Relaxed structures from a DFT study of As on N's site next to Fe on Ga's site in GaN (P63mc)

They can include metastable forms, forms that only their symmetry keeps from distorting, and reference structures, such as a clean host or a free molecule. Many lattices were held, and may come from another functional. Learned potentials proposed many of the starting structures, and made any amorphous part.

A supercell with the defect (1 As, 1 Fe, 77 Ga and 77 N atoms, charge +1, net moment 4 μB), relaxed in HSE06:
156
Lattice="11.1438 -2.7574 5.1846 -1.592 -8.2721 10.3692 6.3679 -5.5148 -10.3692" pbc="T T T"
N 7.956 -6.43 -8.401
Ga 6.356 -7.354 -7.791
N 6.359 -7.351 -5.837
N 9.568 -7.363 -5.832
N 12.733 -7.351 -5.815
N 4.761 -4.604 -5.836
Ga 6.376 -9.182 -5.184
Ga 7.964 -6.484 -5.245
Ga 4.773 -6.436 -5.185
Ga 11.146 -6.434 -5.179
N 7.961 -6.5 -3.269
N 6.309 -3.644 -3.268
N 6.365 -9.201 -3.232
N 9.558 -9.207 -3.232
N 12.737 -9.193 -3.238
N 15.91 -9.196 -3.243
N 4.777 -6.432 -3.228
N 11.14 -6.432 -3.224
N 3.166 -3.671 -3.236
Fe 7.961 -4.594 -3.112
Ga 4.772 -10.114 -2.59
Ga 7.959 -10.113 -2.591
Ga 11.154 -10.121 -2.597
Ga 14.324 -10.113 -2.594
Ga 6.351 -7.373 -2.591
Ga 9.568 -7.378 -2.591
Ga 12.737 -7.358 -2.593
Ga 15.905 -7.363 -2.605
Ga 4.744 -4.597 -2.592
As 7.96 -4.596 -0.817
N 6.359 -12.868 -0.63
N 4.749 -10.144 -0.638
N 7.955 -10.117 -0.634
N 11.172 -10.14 -0.646
N 14.332 -10.109 -0.64
N 3.177 -7.355 -0.639
N 6.314 -7.438 -0.641
N 9.6 -7.442 -0.64
N 12.736 -7.357 -0.641
N 4.671 -4.593 -0.641
N 11.25 -4.594 -0.639
N 3.166 -1.831 -0.631
Ga 4.762 -11.967 0.01
Ga 11.157 -11.964 -0.002
Ga 7.945 -11.945 0.008
Ga 14.33 -11.944 -0.001
Ga 6.332 -9.257 0.002
Ga 9.586 -9.263 0.001
Ga 12.742 -9.195 -0.002
Ga 4.764 -6.438 0.005
Ga 11.149 -6.439 0.003
Ga 14.32 -6.433 -0.004
Ga 3.102 -3.671 0.004
Ga 1.577 -0.913 0.009
Ga 7.957 -6.741 0.057
Ga 6.101 -3.526 0.058
N 3.188 -9.188 1.948
N 9.546 -14.701 1.954
N 4.772 -11.954 1.97
N 11.148 -11.954 1.95
N 7.955 -11.95 1.969
N 14.329 -11.949 1.953
N 6.365 -9.199 1.952
N 9.559 -9.203 1.953
N 12.736 -9.193 1.951
N 7.956 -6.468 1.968
N 1.595 -6.429 1.952
N 4.776 -6.433 1.955
N 11.135 -6.432 1.953
N 3.172 -3.677 1.954
N 6.338 -3.662 1.97
N 9.577 -3.663 1.971
Ga 6.365 -12.867 2.598
Ga 9.559 -12.865 2.586
Ga 12.739 -12.867 2.591
Ga 4.772 -10.107 2.585
Ga 7.962 -10.104 2.585
Ga 11.151 -10.119 2.594
Ga 14.324 -10.112 2.593
Ga 3.18 -7.352 2.59
Ga 6.347 -7.367 2.61
Ga 9.565 -7.368 2.606
Ga 12.725 -7.357 2.587
Ga 1.583 -4.595 2.596
Ga 4.752 -4.605 2.609
Ga 7.957 -4.598 2.556
Ga 11.164 -4.603 2.61
Ga 3.186 -1.842 2.585
Ga 6.364 -1.817 2.61
N 9.57 -12.874 4.537
N 12.736 -12.871 4.543
N 1.636 -10.114 4.541
N 4.786 -10.094 4.537
N 7.968 -10.092 4.537
N 11.143 -10.114 4.545
N 9.541 -7.353 4.549
N 12.692 -7.359 4.538
N 3.189 -7.347 4.544
N 1.595 -4.588 4.547
N 7.952 -4.6 4.513
N 14.317 -15.632 4.555
N 6.371 -12.863 4.594
N 6.363 -7.358 4.553
N 4.776 -4.601 4.552
N 11.138 -4.596 4.554
Ga 4.727 -11.922 5.124
Ga 8.011 -11.919 5.127
Ga 12.731 -14.704 5.188
Ga 14.322 -11.95 5.181
Ga 11.157 -11.947 5.184
Ga 3.2 -9.178 5.187
Ga 6.376 -9.191 5.191
Ga 9.563 -9.185 5.187
Ga 12.731 -9.194 5.183
Ga 1.605 -6.424 5.186
Ga 4.776 -6.437 5.191
Ga 7.952 -6.432 5.178
Ga 11.122 -6.434 5.188
Ga 3.189 -3.685 5.188
Ga 6.369 -3.679 5.177
Ga 9.537 -3.685 5.173
N 12.731 -14.704 7.138
N 8.021 -11.917 7.102
N 11.162 -11.944 7.135
N 3.177 -9.179 7.139
N 6.372 -9.199 7.145
N 9.565 -9.18 7.136
N 1.59 -6.431 7.139
N 4.779 -6.443 7.14
N 7.957 -6.433 7.132
N 11.142 -6.431 7.136
Ga 9.585 -12.869 7.779
Ga 12.748 -12.867 7.774
Ga 1.593 -10.108 7.782
Ga 4.766 -10.085 7.78
Ga 7.978 -10.086 7.781
Ga 11.152 -10.106 7.777
Ga 6.372 -7.354 7.778
Ga 0.003 -7.349 7.783
Ga 3.179 -7.342 7.778
Ga 9.552 -7.342 7.773
N 11.162 -10.1 9.732
N 4.725 -10.025 9.731
N 8.017 -10.027 9.731
N 6.379 -7.36 9.73
N 3.169 -7.319 9.731
N 9.567 -7.318 9.724
Ga 11.224 -11.937 10.376
Ga 8.227 -11.799 10.429
Ga 6.373 -9.19 10.376
Ga 3.139 -9.133 10.372
Ga 9.601 -9.131 10.374
N 11.151 -11.944 12.328
N 6.368 -9.196 12.327
N 9.557 -9.19 12.325
Ga 7.963 -10.092 12.98
